Calculated properties

We ran PBEsol on a (110)-oriented YAuPb surface (F4̄3m) (7.1 Å thick) and found that its nearest-neighbor distance averaged over all atoms is 2.896 Å, its vertical distance between the film's topmost and bottommost nuclei is 5.350 Å and its minimum interatomic distance is 2.822 Å.
When a (112̄0)-oriented GaAl₂P₃ surface (P3m1) (3.9 Å thick) is calculated with MS2 (remark: doubtful: it includes the strain energy of another functional's geometry), the surface energy σ is 0.8 J/m².
We ran PBE on a (100)-oriented WAs₂ surface (C2/m) (12.0 Å thick) and found that its DOS near EF (about ±0.2 eV) is 0.593 states/eV per atom.
We ran r²SCAN on Sc3Ga5BAl3N12 (P31m) and found that its V/N is 11 A^3/atom.
We ran LDA on ordered Mo₀.₅W₀.₅O₃ (P4mm) (remark: doubtful: the gap is so narrow that the bands may be crossed or inverted) and found that its calculated energy band gap is 0.1 eV.
When a (100) film of Pt2GeSi (about 7 Å thick (on the ordered crystal's own axes)) is calculated with RPBE, the DOS near EF (about ±0.2 eV) is 0.412 states/eV per atom.
We ran PBE on the (11-20) surface of HgZnS2 (P3m1) (8.0 Å film) and found that its nearest-neighbor distance averaged over all atoms is 2.363 Å, its vertical distance between the film's topmost and bottommost nuclei is 6.689 Å and its minimum interatomic distance is 2.278 Å.
We ran PBEsol on a (111)-oriented Cu3Au-type NaPb₃ surface (14.0 Å thick) and found that its nearest-neighbor distance averaged over all atoms is 3.350 Å, its vertical distance between the film's topmost and bottommost nuclei is 11.57 Å and its minimum interatomic distance is 3.305 Å.
When a neutral vacant Nb site (VNb) in ordered Ta₀.₂₅Nb₀.₇₅C (Pm3̄m) (supercell size: 32 atoms) is calculated with PBEsol, the mean outward relaxation of the nearest neighbours around the defect is 0.008 Å and the max. displacement of host atoms is 0.061 Å.
When 1T-SnSSe is calculated with PBE+D3, the hole effective mass mh* harmonically averaged over directions is 0.658 m_e.
We ran LDA on a freestanding sheet of Ti₂PbBiO₆ (R3) (2-layer) and found that its DOS near EF (about ±0.2 eV) is 0.176 states/eV per atom.
We ran PBE on a neutral vacant Ga site (VGa) in ordered Ga₀.₂₅Al₀.₇₅N (Pm) (supercell size: 32 atoms) and found that its net μ_spin per cell is 3 Bohr magnetons and its highest spin moment of any atom is 0.428 Bohr magnetons.